scalar-relativistic Hartree-Fock predicts that an isolated pair of neutral Na and Ar atoms (lowest electronic state found, head-on collision, by centre-of-mass energy) (remark: not checked against measurements) has a distance of closest approach at 1 eV of 2.180 Å, a distance of closest approach at 3 eV of 1.852 Å, a distance of closest approach at 10 eV of 1.525 Å, a distance of closest approach at 30 eV of 1.216 Å, a distance of closest approach at 100 eV of 0.846 Å and a distance of closest approach at 300 eV of 0.606 Å.
transition-state theory on HSE06-D3(BJ)//r2SCAN+rVV10 gives (diisopropylamino)silane adsorbed on a-SiO2 slab with 4.1 surface OH per nm² (1.45 nm² surface unit cell) (remark: not checked against measurements; one patch of a glass that a learned potential made; the reference surface relaxed to a lower form; the slab has a lower form) an Arrhenius E_des for intact molecular desorption at 250 °C of 1.05 eV, a decadic logarithm of the molecular desorption rate constant in s⁻¹ at 150 °C of 6.9, a decadic logarithm of the molecular desorption rate constant in s⁻¹ at 250 °C of 9.3, a decadic logarithm of the molecular desorption rate constant in s⁻¹ at 350 °C of 10.9 and a decadic logarithm of the molecular desorption rate constant in s⁻¹ at 450 °C of 12.1.
a collision-limit estimate on r2SCAN-D4//PBE0-D3(BJ) predicts that the gas-phase reaction TaCl2(OH)3 → TaCl2(OH)2 + OH (remark: not checked against measurements) has a log10 of the upper limit to the high-pressure-limit rate constant (s⁻¹) at 200 °C of -31.9, a log10 of the upper limit to the high-pressure-limit rate constant (s⁻¹) at 300 °C of -23.2 and a log10 of the upper limit to the high-pressure-limit rate constant (s⁻¹) at 400 °C of -17.1.
ωB97M-V/C-PCM//B3LYP-D4 predicts that Ge-H oxidation of the Ge model cluster GeH(GeH3)F-H by HO2⁻(aq) (3 additional explicit water molecules, 1 M etchant, stepwise oxidation) (remark: this method missed its lab check) has a Gibbs free energy of association of the separated reactants into the reactant complex at 25 °C of 32.2 kJ mol⁻¹, a Gibbs activation energy ΔG‡ of TS1 measured from the separate reactants (2 H transfers with formation of the Ge-O bond, 25 °C) of 25.1 kJ mol⁻¹, a Gibbs energy of the addition intermediate at 25 °C measured from the isolated reactants of -20.1 kJ mol⁻¹ and a free energy of the product complex with respect to the isolated reactants at 25 °C of -388.2 kJ mol⁻¹.
rev-vdW-DF2//r2SCAN+rVV10 predicts that HfCl4 adsorbed on a full inhibitor layer of benzaldehyde (bound by benzaldehyde → C7H5O* + ½ H2; 2.0 per nm²) on bare W(110) surface (1.48 nm² surface unit cell) (remark: not checked against measurements; the inhibitors move aside, over an unknown barrier) has a molecular adsorption energy (negative if bound) of -1.23 eV.
HSE06 on r2SCAN+rVV10 geometries gives polar orthorhombic (Pca21) Hf0.5Zr0.5O2 with Gd on 6.25% of the cation sites and compensating vacancies on 1.56% of the O sites ((001) film at 0% biaxial strain, one quasi-random Hf15Zr15Gd2O63 cell, lowest unconstrained path found for polarization reversal in 32 formula units) (remark: 4f levels left out) a theoretical band gap (at the transition state) of 5.21 eV.
HSE06 predicts that Mn incorporated on the Si sublattice in 3C-SiC (most stable geometry for each charge state) (remark: not checked against measurements) has a principal value of the isotropic elastic dipole tensor, P, for q = +1 and EF = E_VBM (positive = expansive) of 1.7 eV.
ωB97M-V//ωB97X-D3(BJ) gives gaseous CuCp(CNMe) (name: (cyclopentadienyl)(methyl isocyanide)copper) (remark: not checked against measurements; the ion is at best metastable; a dipole-bound anion wouldn't show in this basis) an EA_adiab of -0.06 eV.